When LuFCl2 in C2/c, No. 15 is calculated with PBEsol+SOC, the computed smallest direct gap is 4.832 eV.